{"formula": "an isolated pair of neutral Rb and Pd atoms", "case": "lowest electronic state found, relative to the separate atoms", "xc": "scalar-relativistic Hartree-Fock", "remark": "not checked against measurements", "interaction potential at an internuclear distance of 2.2 Å [eV]": 1.141, "interaction potential at an internuclear distance of 2.4 Å [eV]": 0.471}
{"formula": "tetragonal P42/nmc phase of HfO2 with Al (3.12% of cation sites) and Gd (3.12% of cation sites), charge-balanced by vacancies on 1.56% of the O sublattice", "case": "unstressed, disorder represented by a single Hf30AlGdO63 quasirandom cell", "xc": "HSE06 on r2SCAN+rVV10 geometries", "remark": "not checked against measurements; the tetragonal cell is distorted, and is tetragonal only on average; 4f levels left out", "calculated energy band gap (counting any defect levels) [eV]": 6.10}
{"formula": "cubic LuPb3", "sg": "Pm-3m", "case": "at the r2SCAN equilibrium geometry", "xc": "PBEsol + Boltzmann transport with a constant mean free path", "remark": "the same calculation in r2SCAN missed its lab check", "Hall carrier concentration nH at 295 K (from the magnitude of the mean RH) [×10²² cm⁻³]": 2.02, "Hall mobility μH at 295 K per nanometer of mean free path [cm²/Vs]": 3.08}
{"formula": "gaseous LaCl3(thf)", "case": "thf: tetrahydrofuran", "xc": "PBE0-D3(BJ)", "shortest La-Cl bond in the coordination sphere of the central atom [Å]": 2.606, "longest La-Cl bond length, centre to ligand [Å]": 2.617, "La-O bond distance, center to ligand [Å]": 2.452, "intrinsic atomic orbital charge on the central La [e]": 1.14, "Bader partial charge on the La centre [e]": 2.12}
{"formula": "O-site N dopant in amorphous InGaZnO (In/Ga/Zn = 1/1/4)", "case": "O site, first coordination shell in the undefected structure: 2 Zn (1.90, 1.91 Å) + 1 In (2.07 Å)", "xc": "HISS", "remark": "a learned potential made the glass; not checked against measurements, and a related check on crystals missed; a single hole may be bound too weakly; one site in one model; may include the glass's own relaxation; includes a lasting rearrangement of the glass", "Ec − ε(+1/0) [eV]": 1.79, "ε(+1/0) − Ev [eV]": 1.52}
{"formula": "non-crystalline In–Ga–Zn oxide with [In]:[Ga]:[Zn] = 2:1:3", "case": "hydroxyl's H at interstitial H (charge +1)", "xc": "HSE06 on r2SCAN geometries", "remark": "such values missed their lab check, which had only other elements; a learned potential made the glass; some sites include a lasting rearrangement of the glass", "average absolute value of C_Q(²H) across 8 sites [MHz]": 0.216, "minimum magnitude of the ²H quadrupolar coupling constant C_Q over 8 sites [MHz]": 0.146, "largest ²H NMR quadrupolar coupling magnitude C_Q in a set of 8 sites [MHz]": 0.284, "1σ scatter of absolute ²H C_Q values over 8 sites [MHz]": 0.052}
{"formula": "wurtzite gallium nitride", "sg": "P6_3mc", "case": "Nb atom occupying a Ga lattice site (Nb_Ga), spin-polarized, total moment 1 μB at charge state +1 and 2 μB at charge state 0", "xc": "DD-r2SCAN", "remark": "such values missed their lab check", "Franck–Condon relaxation energy in charge state +1 after a vertical transition from charge state 0 [eV]": 0.66, "Huang–Rhys factor S for relaxation in charge state +1 from the geometry of charge state 0": 11, "effective mode energy in charge state +1, one-dimensional +1/0 configuration coordinate [meV]": 54, "Franck–Condon relaxation energy in charge state 0 after a vertical transition from charge state +1 [eV]": 0.63, "Huang–Rhys factor S for relaxation in charge state 0 from the geometry of charge state +1": 11, "effective mode energy in charge state 0, one-dimensional +1/0 configuration coordinate [meV]": 50}
{"formula": "cubic titanium nitride", "sg": "Fm-3m", "case": "Si dopant at an N lattice site, cation-plane coherent TB on (111),", "xc": "r²SCAN", "Q_Bader(Si), site nearest the fault plane [e]": -1.08, "nearest-neighbour distance of Si at the site closest to the fault plane [Å]": 2.265, "net atomic charge of Si from Bader analysis, far from the fault [e]": -1.19, "nearest-neighbor distance of Si far from the fault [Å]": 2.281, "relaxation volume at a bulk-like site far from the fault plane [Å^3]": 12.3}
{"formula": "a regular Si-O bond near the interface of amorphous SiO2 on amorphous InGaZnO4 (model 2)", "case": "2.1 Å into the amorphous SiO2 from interface 1, total charge 0, reaction: Si-O + H2 → Si-H + H-O", "xc": "r2SCAN+rVV10 + transition-state theory with a kT/h prefactor", "remark": "one path at one site in one model; may include a change elsewhere in the stack; not checked against measurements", "log10(k_reverse [s⁻¹]) at 125 °C, incl. ZPE": 1.7, "log10(k_reverse [s⁻¹]) at 400 °C, incl. ZPE": 6.5}
{"formula": "H at an interstitial site in a-Ga2O3", "case": "180-atom model no. 8, EF = E_CBM, chemical potential from ½H2", "xc": "r²SCAN", "remark": "a learned potential made the glass; the activation energy is too high, to judge by measurements", "sum of the lowest formation energy and the long-range migration barrier, charge +1 [eV]": 1.00}
{"formula": "non-crystalline In–Ga–Zn oxide with [In]:[Ga]:[Zn] = 2:1:2", "case": "Zn atom (bonded to 4 O; 3.68 Å from the defect) at an O vacancy (charge 0; the missing O was bonded to 1 In, 1 Ga and 1 Zn; nearest metals Ga at 1.5 Å, Zn at 1.6 Å, In at 2.2 Å, Zn at 3.3 Å and Zn at 3.4 Å)", "xc": "HSE06 on r2SCAN geometries", "remark": "such values missed their lab check; a learned potential made the glass", "⁶⁷Zn quadrupole coupling constant (C_Q) [MHz]": -21.8}
{"formula": "quartz (silica)", "sg": "P3_221", "case": "Mg-Al pair (Mg_Si–Al_Si), q = -1", "xc": "r²SCAN", "remark": "such values missed their lab check", "defect-induced change in the 1s binding energy of one oxygen atom 3.1 Å from the center of the defect (initial-state model, relative to the perfect crystal) [eV]": -2.73, "defect-induced change in the 2p binding energy of one silicon atom 3.5 Å from the center of the defect (initial-state model, relative to the perfect crystal) [eV]": -1.19, "defect-induced change in the 1s binding energy of one oxygen atom 3.5 Å from the center of the defect (initial-state model, relative to the perfect crystal) [eV]": -0.40, "defect-induced change in the 2p binding energy of one silicon atom 3.8 Å from the center of the defect (initial-state model, relative to the perfect crystal) [eV]": -0.88, "Si 2p binding energy shift from the defect-free crystal in the initial-state approximation, for one atom 3.9 Å from the defect centre (lower value of 2 site types at this distance) [eV]": -1.63, "Si 2p BE shift vs. defect-free bulk in the initial-state approximation (single atom 3.9 Å from the defect centre, higher-valued of 2 environments at this distance) [eV]": -1.10}
{"formula": "gaseous MoCl4(OMe)", "case": "name: tetrachloro(methoxo)molybdenum", "xc": "ωB97X-D3(BJ)", "maximum Hirshfeld spin population on a single Cl atom": 0.07, "Hirshfeld spin on the OMe ligand": -0.02}
{"formula": "α-As2Te3", "sg": "C2/m", "case": "P on Te's site, on the 4i site with 3 As neighbours at a mean 2.80 Å", "xc": "r2SCAN+rVV10", "Bader charge of the P atom in charge state -1 [e]": -0.34}
{"formula": "Si(001)(2×1)-H", "case": "band of the Si-H stretch of SiH bonded to three Si (2 modes per cell) at the reacting site after the step H* + H* → H2(g) (with one atom from each of two neighbouring top atoms that aren't dimerised (SiH-H and SiH-H); each site atom also has an outer H), 2.4 nm² surface cell", "xc": "r2SCAN+rVV10", "remark": "the product may have lower forms", "harmonic wave number of the lowest-energy mode in the band [cm-1]": 2150, "harmonic wave number of the uppermost mode in the band [cm-1]": 2156, "harmonic wavenumber for polarization perpendicular to the surface [cm-1]": 2156, "harmonic vibrational wavenumber for polarisation in the surface plane [cm-1]": 2150}
{"formula": "gas-phase dissociative ionization e⁻ + Sn(CH2Ph)Cl3 → Sn(CH2Ph)Cl2 + Cl⁺ + 2 e⁻", "xc": "ωB97M-V//ωB97X-D3(BJ)", "remark": "not checked against measurements", "thermodynamic threshold energy at 0 K [eV]": 16.67}
{"formula": "cleavage of one H atom from adsorbed CHNH2 to form CHNH* and H* on the Sc/Si termination of ScSi(010) (axes chosen so that c < a < b)", "xc": "r2SCAN+rVV10//rev-vdW-DF2", "remark": "the same calculation in rev-vdW-DF2 missed its lab check", "forward activation barrier from the adsorbed reactant [eV]": 0.89}
{"formula": "amorphous indium-zinc oxide (1:3 In:Zn)", "case": "O atom (bonded to 2 In and 2 Zn; 2.84 Å from the defect) at interstitial H (charge +1; as a hydroxyl; nearest metals Zn at 2.1 Å, Zn at 2.4 Å, In at 2.6 Å, In at 2.7 Å and Zn at 2.7 Å)", "xc": "LAK on r2SCAN geometries", "remark": "such values missed their lab check; a learned potential made the glass; includes a lasting rearrangement of the glass; the sign means little, as η is near 1", "electric quadrupole coupling constant C_Q of the O-17 nucleus [MHz]": 1.36}
{"formula": "pair of neutral B and Ge atoms in vacuum", "case": "lowest-energy electronic solution found", "xc": "scalar-relativistic r2SCAN", "highest occupied molecular orbital energy at a separation of 0.8 Å [eV]": -7.52, "highest occupied molecular orbital energy at a separation of 0.9 Å [eV]": -7.27, "highest occupied molecular orbital energy at a separation of 1 Å [eV]": -6.93, "highest occupied molecular orbital energy at a separation of 1.1 Å [eV]": -6.56, "highest occupied molecular orbital energy at a separation of 1.2 Å [eV]": -6.68, "highest occupied molecular orbital energy at a separation of 1.3 Å [eV]": -6.28}
{"formula": "gas-phase reaction Ni(CO)3(NMe3) → Ni(CO)2(NMe3) + CO", "xc": "r2SCAN-D4//PBE0-D3(BJ)", "remark": "this method missed its lab check", "enthalpy of bond dissociation at 298 K [kJ/mol]": 139.6}
{"formula": "PF3 adsorbed on Al-terminated RuAl(100) with 7.4 × 10¹⁴ atoms/cm² of predeposited Al", "case": "supercell area of 1.07 nm²", "xc": "rev-vdW-DF2", "remark": "this method missed its lab check on clean surfaces", "binding energy to the surface (negative if bound) [eV]": -0.63}
{"formula": "decomposition of surface-bound TiI to Ti* and I* on Si-terminated C54 TiSi2 (111)", "xc": "harmonic transition-state theory on optB88-vdW//rev-vdW-DF2", "remark": "the same calculation in rev-vdW-DF2 missed its lab check on barriers", "log10 of the rate constant of the forward reaction in s⁻¹ at 200 °C": 2.9, "log10 of the rate constant of the forward reaction in s⁻¹ at 300 °C": 4.5, "log10 of the rate constant of the forward reaction in s⁻¹ at 400 °C": 5.7, "log10 of the reverse rate constant in s⁻¹ at 300 °C, per site at unit coverages": 12.4}
{"formula": "monoclinic BaSb3", "sg": "C2/m", "case": "r²SCAN geometry, cell setting with c < b < a", "xc": "r2SCAN+SOC", "remark": "without dispersion, so weakly bound layers or chains may lie too far apart", "Fermi velocity averaged over the Fermi surface [×10⁵ m/s]": 5.32}
{"formula": "an isolated pair of neutral Sc and La atoms", "case": "lowest electronic state found, the interaction energy over the bare nuclei's repulsion", "xc": "scalar-relativistic r2SCAN", "remark": "not checked against measurements", "interatomic screening function at 0.7 Å separation": 0.0251, "interatomic screening function at 0.8 Å separation": 0.0181, "interatomic screening function at 0.9 Å separation": 0.0134}